DFT results

Task: estimate the r²SCAN result for Ag3 Fe1 Ti8 (space group P4/mmm).
Answer: hyperbolic bandwidth 0.00 eV and average imaginary part of the interband relative permittivity (800–2500 nm) 35

Q: What does r²SCAN give for La2Pd2In (space group Cmmm)?
A: The hyperbolic bandwidth is 0.00 eV and the average imaginary part of the interband relative permittivity (800–2500 nm) is 29.

Q: What does r²SCAN give for Ag2 Ga1 Y3 (space group P4/mmm)?
A: The hyperbolic bandwidth is 0.00 eV and the average imaginary part of the interband relative permittivity (800–2500 nm) is 35.

Q: What does r²SCAN give for Cu2NiGe (space group I4/mmm)?
A: The hyperbolic bandwidth is 0.00 eV and the average imaginary part of the interband relative permittivity (800–2500 nm) is 22.

Q: What does r²SCAN give for Mn1 Zr2 (space group P-3m1)?
A: The hyperbolic bandwidth is 0.00 eV and the average imaginary part of the interband relative permittivity (800–2500 nm) is 58.

Q: What does r²SCAN give for Ga2 Zn7 (space group P-31m)?
A: The hyperbolic bandwidth is 0.00 eV and the average imaginary part of the interband relative permittivity (800–2500 nm) is 59.

Q: What does r²SCAN give for Cu5 Ga2 Zn1 (space group I4/mmm)?
A: The hyperbolic bandwidth is 0.00 eV and the average imaginary part of the interband relative permittivity (800–2500 nm) is 23.

Task: estimate the r²SCAN result for Al3 Co2 La5 (space group Cmcm).
Answer: hyperbolic bandwidth 0.00 eV and average imaginary part of the interband relative permittivity (800–2500 nm) 41

Task: estimate the r²SCAN result for Au1 Cu3 La2 (space group Fmmm).
Answer: hyperbolic bandwidth 0.00 eV and average imaginary part of the interband relative permittivity (800–2500 nm) 42

Task: estimate the r2SCAN+rVV10 result for Ca4 Pt1 (space group Cmce).
Answer: hyperbolic bandwidth 0.00 eV and average imaginary part of the interband relative permittivity (800–2500 nm) 37

Q: What does r²SCAN give for BaGa2Sn4 (space group Cmmm)?
A: The hyperbolic bandwidth is 0.00 eV and the average imaginary part of the interband relative permittivity (800–2500 nm) is 54.

Task: estimate the r²SCAN result for Ca2Au3In6 (space group P-62m).
Answer: hyperbolic bandwidth 0.00 eV and average imaginary part of the interband relative permittivity (800–2500 nm) 50

Task: estimate the r²SCAN result for Mo2 Sc1 (space group P63/mmc).
Answer: hyperbolic bandwidth 0.00 eV and average imaginary part of the interband relative permittivity (800–2500 nm) 53

Q: What does r²SCAN give for Cu7 Sr1 Zn5 (space group Imm2)?
A: The hyperbolic bandwidth is 0.00 eV and the average imaginary part of the interband relative permittivity (800–2500 nm) is 52.

Task: estimate the r²SCAN result for Ag4 Ba3 Cu2 (space group C2/m).
Answer: hyperbolic bandwidth 0.00 eV and average imaginary part of the interband relative permittivity (800–2500 nm) 22

Task: estimate the r²SCAN result for Ca2 In1 Ni2 (space group Cmmm).
Answer: hyperbolic bandwidth 0.00 eV and average imaginary part of the interband relative permittivity (800–2500 nm) 27